Compound & Symmetry & Method & V/N [Å^3/atom] \\
\hline
Na2NiN & P-3m1, trigonal & DFT-r2SCAN & 15.4 \\
Mn5Co3B32 & P2/m, monoclinic & DFT-r2SCAN & 7.2 \\
BaGeSiO5 & P2_1/c, monoclinic & DFT-HSE06 & 16.0 \\
TlHf2N3 & P2_1/m, monoclinic & DFT-r2SCAN & 15.8 \\
Zr2AgH3 & P4/mmm & DFT-r2SCAN & 11.6 \\
Ba2AsCl & R-3m, rhombohedral & HSE06+D3 & 34.7 \\
CsMg4SbTe3 & P2_1, monoclinic & optB86b-vdW & 34.5 \\
Ta6Au5C4 & P-3m1, trigonal & DFT-r2SCAN & 14.6 \\
Pd3B2 & R-3c & DFT-r2SCAN & 11.9 \\
K2Zr(PO4)2 & P-3 & r2SCAN+rVV10 & 15.8 \\
Hg2CdZnS4 & I-42m & r2SCAN+rVV10 & 23.7 \\
Sc6Rh8Pb3 & P4/mmm, tetragonal & DFT-r2SCAN & 18.0 \\